Crystal & Symmetry & System & Functional & Remark & Valence band maximum below the vacuum level [eV] & expt. \\
\hline
In2S3 & P21/m & (100) surface, 12.4 Å film & r²SCAN & - & 7.08 & - \\
Bi2InS4I & C2/m & (010) surface, 9.8 Å film & HSE & - & 6.22 & - \\
PbTe2 & Pnnm & (001) face, 11.8 Å thick film & HSE & - & 4.63 & - \\
alpha-titanium(III) oxide & - & (11-20) face, 10.1 Å thick film & MVS & - & 3.69 & - \\
Pb2FeTaO6 & I4/m & (100) surface, 5.6 Å film & r2SCAN+rVV10 & not the ground state & 4.39 & - \\
Sb6SeTe8 & - & 2D sheet & LAK & - & 4.96 & - \\
cadmium oxide (CdO) & P63/mmc & (11-20) face, 9.6 Å thick film & HSE & - & 5.91 & - \\
NaBi2NbO6 & P21/c & (010) face, 9.1 Å thick film & GGA-PBEsol & - & 5.57 & - \\
ilmenite-type sodium manganese trichloride & - & (10-11) face, 10.8 Å thick film & HSE12s & - & 7.34 & - \\
MnPt3O8 & - & 2D sheet & LDA+U & - & 7.43 & - \\
LuTeH & P-6m2 & (11-20) face, 5.8 Å thick film & GGA-PBEsol & - & 4.38 & - \\
Al2BAs3 & Imm2 & (010) surface, 5.7 Å film & HSE & - & 4.92 & - \\
AgZn2BO4 & I-42m & (100) face, 9.5 Å thick film & GGA-PBEsol & - & 6.46 & - \\
ordered HfS1.4Se0.6 & Cm & 2D sheet, 1 monolayer & rVV10 & - & 6.09 & - \\
iridium trifluoride (IrF3) & R-3c & (10-10) face, 5.7 Å thick film & r²SCAN & - & 6.43 & - \\
Cu3InSe4 & I-42m & (100) face, 5.6 Å thick film & r2SCAN+D4 & - & 5.06 & - \\
ordered Si0.5Sn0.5 & P4322 & (001) face, H-terminated 11.9 Å slab & r²SCAN & - & 4.93 & - \\
zinc telluride (ZnTe) & P42/mnm & (100) face, 14.8 Å thick film & GGA-PBEsol & - & 5.27 & ZnTe (phase not stated): ionisation energy = 5.76 eV (photothreshold) \\
Rb2NaMnF6 & I4/mmm & (100) face, 5.9 Å thick film & HSE & - & 6.96 & - \\
BiSbSe2Te & R3m & 2D sheet, 1 monolayer & rev-vdW-DF2 & - & 5.81 & - \\
CdZn2S2Te & P3m1 & (11-20) surface, 6.1 Å film & SG4 & - & 5.47 & - \\
gadolinium vanadate (GdVO4) & I41/a & (001) face, 11.3 Å thick film & HSE & - & 8.23 & - \\
MgZrSb2 & P-3m1 & (10-10) surface, 7.1 Å film & HSE & doubtful: this k-mesh is coarse for a metal & 4.81 & - \\
Cd3Hg2SeTe4 & R3m & (11-20) face, 6.8 Å thick film & GGA-PBEsol & - & 5.15 & - \\
SrSbO2Cl & Cmcm & (100) face, 5.6 Å thick film & HSE & - & 6.84 & - \\
BeZn3S2Se2 & R3m & (11-20) face, 9.5 Å thick film & SG4 & - & 5.75 & - \\
BaCoTe2O8 & C2/m & (100) face, 4.2 Å thick film & r2SCAN+rVV10 & - & 6.44 & - \\
Cu2GeO3 & Cc & (010) face, 5.3 Å thick film & vdW-DF2 & - & 6.19 & - \\
Rb2NiS2 & Immm & (010) face, 10.7 Å thick film & r²SCAN & - & 3.54 & - \\
K2SrZn2S4 & C2/m & (010) surface, 4.0 Å film & r²SCAN & - & 4.71 & - \\
K2Ag2GeS4 & Fddd & (001) face, 20.7 Å thick film & HSE12s & - & 5.59 & - \\
Li2PdI6 & - & substitutional sodium on the lithium site in a sheet, 1 out of 8 & r2SCAN+rVV10 & - & 6.49 & - \\